Computed values

Calculations on dhcp Co (space group P63/mmc) (double counting: fixed, kelvin: 600) with r²SCAN+DMFT at 600 K with a fixed double counting, paramagnetic yield a DMFT gap in the paramagnetic phase of 0.0 eV. As measured, Co (A1, Fm-3m) has a band gap of 0 eV (metallic, no gap).

With r²SCAN+DMFT at 600 K with a fixed double counting, paramagnetic, we obtain for tetragonal cobalt(II) selenide (double counting: fixed, bands: r2scan, kelvin: 600) a DMFT gap in the paramagnetic phase of 0.0 eV, a largest screened local moment along one axis from paramagnetic DMFT of 0.44 μ_B and a largest unscreened (instantaneous) local moment along one axis within DMFT of 1.57 μ_B.

With r²SCAN+DMFT at 600 K, paramagnetic, we obtain for Mo4Nb3Ba6O21 (space group R-3, No. 148) (double counting: following, bands: r2scan, kelvin: 600) a DMFT gap in the paramagnetic phase of 0.0 eV, a largest screened local moment along one axis from paramagnetic DMFT of 1.31 μ_B and a largest unscreened (instantaneous) local moment along one axis within DMFT of 2.07 μ_B.

Calculations on FeTaB (space group P-62m, No. 189) (double counting: fixed, bands: r2scan, kelvin: 600) with r²SCAN+DMFT at 600 K with a fixed double counting, paramagnetic yield a DMFT gap in the paramagnetic phase of 0.0 eV, a largest screened local moment along one axis from paramagnetic DMFT of 0.40 μ_B and a largest unscreened (instantaneous) local moment along one axis within DMFT of 1.71 μ_B.

Calculations on Co2FeSe3 (space group R-3c) (double counting: fixed, kelvin: 600) with PBEsol+DMFT at 600 K with a fixed double counting, paramagnetic yield a DMFT gap in the paramagnetic phase of 0.0 eV, a long-time μ_loc (DMFT) of 2.60 μ_B and an instantaneous local moment from dynamical mean-field theory of 2.85 μ_B.

Calculations on Bi5Ti3Cs (space group P6/mmm, No. 191) (double counting: fixed, kelvin: 600) with PBEsol+DMFT at 600 K with a fixed double counting, paramagnetic yield a DMFT gap in the paramagnetic phase of 0.0 eV, a DMFT mass renormalization of 1.20, a DMFT electronic specific heat coefficient per formula unit of 17.3 mJ/(mol K²), a largest screened local moment along one axis from paramagnetic DMFT of 0.30 μ_B and a largest unscreened (instantaneous) local moment along one axis within DMFT of 1.66 μ_B.

With PBEsol+DMFT at 600 K with a fixed double counting, paramagnetic, we obtain for Pb5Pd3La2 (space group Cmc2_1, No. 36) a DMFT gap in the paramagnetic phase of 0.0 eV, a DMFT mass renormalization of 1.00, a DMFT electronic specific heat coefficient per formula unit of 15.4 mJ/(mol K²), a largest unscreened (instantaneous) local moment along one axis within DMFT of 0.71 μ_B and a largest screened local moment along one axis from paramagnetic DMFT of 0.00 μ_B.

Calculations on VInO3 (space group Pm-3m, No. 221) (double counting: following, bands: pbesol, kelvin: 600) with PBEsol+DMFT at 600 K, paramagnetic yield a DMFT gap in the paramagnetic phase of 0.0 eV, a DMFT mass renormalization of 1.52, a DMFT electronic specific heat coefficient per formula unit of 11.5 mJ/(mol K²), a largest screened local moment along one axis from paramagnetic DMFT of 0.51 μ_B and a largest unscreened (instantaneous) local moment along one axis within DMFT of 1.62 μ_B.

Calculations on Sr2CoPd2Si (space group C2/m) (double counting: fixed, bands: pbesol, kelvin: 600) with PBEsol+DMFT at 600 K with a fixed double counting, paramagnetic yield a DMFT gap in the paramagnetic phase of 0.0 eV, a DMFT mass renormalization of 2.59, a DMFT electronic specific heat coefficient per formula unit of 48.1 mJ/(mol K²), a largest screened local moment along one axis from paramagnetic DMFT of 0.89 μ_B and a largest unscreened (instantaneous) local moment along one axis within DMFT of 1.48 μ_B.

Calculations on Ti4Co2Pd3Sn4 (space group P42/nmc) (double counting: fixed, bands: r2scan, kelvin: 600) with r²SCAN+DMFT at 600 K with a fixed double counting, paramagnetic yield a DMFT gap in the paramagnetic phase of 0.0 eV, a largest screened local moment along one axis from paramagnetic DMFT of 0.49 μ_B and a largest unscreened (instantaneous) local moment along one axis within DMFT of 1.59 μ_B.

Calculations on NiPd2 (space group I4/mmm) (double counting: fixed, kelvin: 600) with PBEsol+DMFT at 600 K with a fixed double counting, paramagnetic yield a DMFT gap in the paramagnetic phase of 0.0 eV, a DMFT mass renormalization of 1.90, a DMFT electronic specific heat coefficient per formula unit of 34.1 mJ/(mol K²), a largest screened local moment along one axis from paramagnetic DMFT of 0.60 μ_B and a largest unscreened (instantaneous) local moment along one axis within DMFT of 1.08 μ_B.

With r²SCAN+DMFT at 600 K with a fixed double counting, paramagnetic, we obtain for AlCo4Fe2Ge (space group P4/mmm, No. 123) (double counting: fixed, kelvin: 600) a DMFT gap in the paramagnetic phase of 0.0 eV, a largest screened local moment along one axis from paramagnetic DMFT of 2.58 μ_B and a largest unscreened (instantaneous) local moment along one axis within DMFT of 2.79 μ_B.

Calculations on MoCrAl2Ge2 (space group C2) (double counting: fixed, bands: pbesol, kelvin: 600) with PBEsol+DMFT at 600 K with a fixed double counting, paramagnetic yield a DMFT gap in the paramagnetic phase of 0.0 eV, a DMFT mass renormalization of 2.30, a DMFT electronic specific heat coefficient per formula unit of 35.0 mJ/(mol K²), a largest screened local moment along one axis from paramagnetic DMFT of 1.47 μ_B and a largest unscreened (instantaneous) local moment along one axis within DMFT of 2.45 μ_B.

Calculations on Sn2Cr6YGe4 (space group P6/mmm, No. 191) (double counting: fixed, bands: pbesol, kelvin: 600) with PBEsol+DMFT at 600 K with a fixed double counting, paramagnetic yield a DMFT gap in the paramagnetic phase of 0.0 eV, a DMFT mass renormalization of 1.55, a DMFT electronic specific heat coefficient per formula unit of 43.8 mJ/(mol K²), a largest screened local moment along one axis from paramagnetic DMFT of 0.57 μ_B and a largest unscreened (instantaneous) local moment along one axis within DMFT of 2.07 μ_B.

With PBEsol+DMFT at 600 K with a fixed double counting, paramagnetic, we obtain for V16Zn3Sn5 (space group P4/mmm) (double counting: fixed, bands: pbesol, kelvin: 600) a DMFT gap in the paramagnetic phase of 0.0 eV, a DMFT mass renormalization of 1.43, a DMFT electronic specific heat coefficient per formula unit of 78.4 mJ/(mol K²), a largest screened local moment along one axis from paramagnetic DMFT of 0.43 μ_B and a largest unscreened (instantaneous) local moment along one axis within DMFT of 2.00 μ_B.

With r²SCAN+DMFT at 600 K with a fixed double counting, paramagnetic, we obtain for Fe5Ti4Gd (space group P4/mmm, No. 123) (double counting: fixed, bands: r2scan, kelvin: 600) a DMFT gap in the paramagnetic phase of 0.0 eV, a DMFT mass renormalization of 1.20, a DMFT electronic specific heat coefficient per formula unit of 9.4 mJ/(mol K²), a largest screened local moment along one axis from paramagnetic DMFT of 0.20 μ_B and a largest unscreened (instantaneous) local moment along one axis within DMFT of 1.67 μ_B.